| Formula | Symmetry | Functional | Remark | E_f [eV per atom] |
|---|---|---|---|---|
| rhombohedral Al2Cu3Ge | R-3m | DFT-LDA | - | 0.00 |
| tetragonal GeN4SiSr2 | I-4 | GGA-PBEsol | - | -0.96 |
| VCrW | I4mm | optB86b-vdW | - | -0.06 |
| In5N2P2As | Imm2 | MACE-MPA-0 (machine-learned potential) | - | -0.02 |
| trigonal Cu3Hg2Ti | P-3m1 | HSE | - | 0.07 |
| tetragonal Ba10CaLa | I4/mmm | GGA-PBEsol | - | 0.05 |
| RbAgSeTe2 | C2/c | MACE-MPA-0 (machine-learned potential) | - | -0.42 |
| hexagonal LaMg2P3Zn | P6_3/mmc | GGA-PBEsol | - | -0.82 |
| Ba4ZnCuO6 | C2/m | HSE | - | -2.08 |
| CdSc2O4 | P-42m | SevenNet-l3i5 (machine-learned potential) | - | -2.56 |
| hexagonal AuCaSb | P6_3mc | HSE | doubtful: it includes the strain energy of another functional's geometry | -0.88 |
| Al4N3P | P3m1 | rev-vdW-DF2 | - | -1.12 |
| monoclinic ordered MoS1.25Se0.75 | Cm | r2SCAN+D3(BJ)-ATM | - | -0.95 |
| YTiCu | P4/nmm | GGA-PBEsol | - | -0.08 |
| cubic Mn3Pb | Fm-3m | MACE-MPA-0 (machine-learned potential) | not the ground state | 0.44 |
| hexagonal BiLi2PSr2 | P-6m2 | HSE | - | -0.97 |